Calculations on Au3 cluster on W(110) (most stable structure that is 3D or stands on the surface) with r²SCAN+rVV10 yield a closest Au···Au contact within the cluster of 2.63 angstrom, a nearest-neighbour distance to surface W of 2.66 angstrom, a net Bader charge of the cluster of -1.20 e, a μ_spin(cluster), Hirshfeld of 0.0 μ_B and a cluster adhesion energy referenced to the unrelaxed gas-phase cluster in its supported shape (positive means bound) of 7.66 eV.
With r²SCAN+rVV10, we obtain for a 3-atom gold cluster on oxygen-covered Ru(0001) (1/4 monolayer, hcp hollows, 2×2) (most stable structure that is 3D or stands on the surface) (remark: the slab's magnetism may be an artefact) a closest Au···Au contact within the cluster of 2.60 angstrom, a nearest-neighbour distance to surface Ru of 2.64 angstrom, a net Bader charge of the cluster of -0.36 e, a μ_spin(cluster), Hirshfeld of 0.0 μ_B and a cluster adhesion energy referenced to the unrelaxed gas-phase cluster in its supported shape (positive means bound) of 5.76 eV.